{"compound": "TiCuGa", "space_group": "Imma", "method": "r2SCAN", "electronic density of states at the Fermi level N(E_F) [per eV per atom]": 0.48}
{"compound": "Y8GeP3Se4", "space_group": "R-3m", "method": "r2SCAN", "electronic density of states at the Fermi level N(E_F) [per eV per atom]": 0.31}
{"compound": "Co3Ni", "space_group": "Pmm2", "method": "r2SCAN", "electronic density of states at the Fermi level N(E_F) [per eV per atom]": 0.79}
{"compound": "Hf5Ga6", "space_group": "Cmmm", "method": "r2SCAN", "electronic density of states at the Fermi level N(E_F) [per eV per atom]": 0.45}
{"compound": "La6CoBi2", "space_group": "Amm2", "method": "r2SCAN+rVV10", "electronic density of states at the Fermi level N(E_F) [per eV per atom]": 0.62}
{"compound": "Mn2IrTe6", "space_group": "P-31m", "method": "r2SCAN+rVV10", "electronic density of states at the Fermi level N(E_F) [per eV per atom]": 0.27}
{"compound": "Hf3Ru2Pt", "space_group": "P4/mmm", "method": "r2SCAN", "electronic density of states at the Fermi level N(E_F) [per eV per atom]": 0.58}
{"compound": "MgNiRh4Al2", "space_group": "P4/mmm", "method": "r2SCAN", "electronic density of states at the Fermi level N(E_F) [per eV per atom]": 0.28}
{"compound": "SrPtAs2", "space_group": "P2/m", "method": "r2SCAN", "electronic density of states at the Fermi level N(E_F) [per eV per atom]": 0.11}
{"compound": "Sc12Ni6Ge", "space_group": "Im-3", "method": "r2SCAN", "electronic density of states at the Fermi level N(E_F) [per eV per atom]": 1.16}
{"compound": "CeCo4B4", "space_group": "P42/nmc", "method": "r2SCAN", "electronic density of states at the Fermi level N(E_F) [per eV per atom]": 0.26}
{"compound": "V3Zn3Al", "space_group": "P6_3/m", "method": "r2SCAN", "electronic density of states at the Fermi level N(E_F) [per eV per atom]": 0.59}
{"compound": "SrPd2Au3", "space_group": "P6/mmm", "method": "r2SCAN", "electronic density of states at the Fermi level N(E_F) [per eV per atom]": 0.26}
{"compound": "Sr4La2MgRu2O12", "space_group": "P4/nmm", "method": "r2SCAN", "electronic density of states at the Fermi level N(E_F) [per eV per atom]": 0.14}
{"compound": "SrRhPd2B", "space_group": "P4/mmm", "method": "r2SCAN", "electronic density of states at the Fermi level N(E_F) [per eV per atom]": 0.20}
{"compound": "Sc12Pt6Bi", "space_group": "Im-3", "method": "r2SCAN", "electronic density of states at the Fermi level N(E_F) [per eV per atom]": 0.55}
{"compound": "SmPdHg", "space_group": "P-62m", "method": "r2SCAN", "electronic density of states at the Fermi level N(E_F) [per eV per atom]": 0.69}
{"compound": "YAuZn11", "space_group": "C2/m", "method": "r2SCAN", "electronic density of states at the Fermi level N(E_F) [per eV per atom]": 0.25}
{"compound": "BaIn2Ge2", "space_group": "Pnma", "method": "r2SCAN", "electronic density of states at the Fermi level N(E_F) [per eV per atom]": 0.088}
{"compound": "Fe3PdAl4", "space_group": "P2/m", "method": "r2SCAN", "electronic density of states at the Fermi level N(E_F) [per eV per atom]": 0.36}
{"compound": "Sr2NiSn6", "space_group": "Amm2", "method": "r2SCAN", "electronic density of states at the Fermi level N(E_F) [per eV per atom]": 0.39}
{"compound": "bcc Sb", "method": "r2SCAN+rVV10", "electronic density of states at the Fermi level N(E_F) [per eV per atom]": 0.59}
{"compound": "Cu2SeS3", "space_group": "Pm", "method": "r2SCAN", "electronic density of states at the Fermi level N(E_F) [per eV per atom]": 0.44}
{"compound": "RhPt6Au", "space_group": "C2/m", "method": "r2SCAN", "electronic density of states at the Fermi level N(E_F) [per eV per atom]": 1.16}